Calculated properties

r2SCAN meta-GGA gives CaCuPdF6 [P42nm] a total magnetic moment per atom of 0.00 μ_B/atom.

r2SCAN meta-GGA predicts that WFePt6 [C2/m] has a total magnetic moment per atom of 0.53 μ_B/atom.

r2SCAN+U predicts that Mn3Sb(PO4)6 [R3] has a total magnetic moment per atom of 0.06 μ_B/atom.

r2SCAN+U+rVV10 gives TiVI6 [P-31m] a total magnetic moment per atom of 0.00 μ_B/atom.

r2SCAN meta-GGA gives SrBiUO2 [I4mm] a total magnetic moment per atom of 0.37 μ_B/atom.

r2SCAN+U gives CuNi2Ti3(PO4)6 [P1] a total magnetic moment per atom of 0.14 μ_B/atom.

r2SCAN meta-GGA predicts that ScFeGa5 [P4/mmm] has a total magnetic moment per atom of 0.00 μ_B/atom.

r2SCAN+U+rVV10 predicts that MoSeBr3 [P2/c] has a total magnetic moment per atom of 0.00 μ_B/atom.

r2SCAN meta-GGA predicts that YMnB4 [Pbam] has a total magnetic moment per atom of 0.00 μ_B/atom.

r2SCAN+U gives FrNi(CO3)2 [R-3] a total magnetic moment per atom of 0.10 μ_B/atom.

r2SCAN meta-GGA gives ZrMn4Ni15 [P4/mmm] a total magnetic moment per atom of 1.11 μ_B/atom.

r2SCAN+U predicts that Ag2MnF6 [C2/m] has a total magnetic moment per atom of 0.33 μ_B/atom.

r2SCAN meta-GGA gives BaCa3Pt [Pm-3m] a total magnetic moment per atom of 0.10 μ_B/atom.

r2SCAN meta-GGA gives Nb2CoSi2 [C2/m] a total magnetic moment per atom of 0.00 μ_B/atom.

r2SCAN meta-GGA predicts that Ba2Ni2US5 [C2/m] has a total magnetic moment per atom of 0.00 μ_B/atom.

r2SCAN meta-GGA gives V6GaAl [Amm2] a total magnetic moment per atom of 0.00 μ_B/atom.

r2SCAN meta-GGA predicts that Pu2RuAg [P4/mmm] has a total magnetic moment per atom of 2.70 μ_B/atom.

r2SCAN meta-GGA predicts that Y3MnAlS7 [P63] has a total magnetic moment per atom of 0.00 μ_B/atom.

r2SCAN meta-GGA gives Nb2NiS4 [Pnnm] a total magnetic moment per atom of 0.00 μ_B/atom.

r2SCAN+rVV10 predicts that K3Pa2PuSe6 [C2/m] has a total magnetic moment per atom of 0.00 μ_B/atom.

r2SCAN meta-GGA gives Ca3Ru2O7 [P2/c] a total magnetic moment per atom of 0.33 μ_B/atom.

r2SCAN meta-GGA gives Mn3Te4 [C2/m] a total magnetic moment per atom of 1.86 μ_B/atom.

r2SCAN meta-GGA gives Ti2IrPd [P4/mmm] a total magnetic moment per atom of 0.00 μ_B/atom.

r2SCAN meta-GGA gives CaFeAl4 [Pmma] a total magnetic moment per atom of 0.00 μ_B/atom.

r2SCAN meta-GGA predicts that Gd4MgRh [F-43m] has a total magnetic moment per atom of 0.62 μ_B/atom.

r2SCAN+U gives NaBa2PuO6 [Fm-3m] a total magnetic moment per atom of 0.00 μ_B/atom.

r2SCAN+U predicts that LiAgUCl6 [P-31c] has a total magnetic moment per atom of 0.22 μ_B/atom.

r2SCAN+U gives ScV2O6 [Cm] a total magnetic moment per atom of 0.00 μ_B/atom.

r2SCAN meta-GGA gives YHfIrO6 [P-31c] a total magnetic moment per atom of 0.00 μ_B/atom.

r2SCAN+U gives CoFe(PO4)2 [P1] a total magnetic moment per atom of 0.03 μ_B/atom.

r2SCAN meta-GGA gives V2InC [R-3m] a total magnetic moment per atom of 0.00 μ_B/atom.

r2SCAN+U gives Eu2Co(SO4)2(TeO3)2 [P-1] a total magnetic moment per atom of 0.71 μ_B/atom.